DFT results

Task: estimate the PET-OMat-S (machine-learned potential) result for InPS2Se2 (space group #1).
Answer: shear modulus (Hill average) 8.35 GPa, Young's modulus (Hill average) 20.72 GPa, Poisson's ratio (Hill average) 0.242, longitudinal speed of sound in a polycrystal 2.613 km/s, transverse speed of sound in a polycrystal 1.525 km/s and elastic Debye temperature 165.1 K

Q: What does r2SCAN give for MgCdZn4Te6 (space group #156)?
A: The shear modulus (Hill average) is 19.87 GPa, the Young's modulus (Hill average) is 51.95 GPa, the elastic constant C11 is 72.41 GPa, the elastic constant C12 is 32.87 GPa and the elastic constant C13 is 25.91 GPa.

Q: What does PET-MAD-S 1.6 (machine-learned potential) give for Ba2SnSTe2Se (space group Immm)?
A: The shear modulus (Hill average) is 13.86 GPa, the Young's modulus (Hill average) is 36.89 GPa, the Poisson's ratio (Hill average) is 0.331, the longitudinal speed of sound in a polycrystal is 3.219 km/s, the transverse speed of sound in a polycrystal is 1.617 km/s and the elastic Debye temperature is 166.7 K.

In experiments on SrMoO4 (I41/a), the shear modulus is 33 GPa and the Young's modulus is 87 GPa.
Q: What does r2SCAN give for SrMoO4 (space group I41/amd)?
A: The shear modulus (Hill average) is 23.22 GPa, the Young's modulus (Hill average) is 62.52 GPa, the elastic constant C11 is 130.9 GPa, the elastic constant C12 is 23.67 GPa and the elastic constant C13 is 38.34 GPa.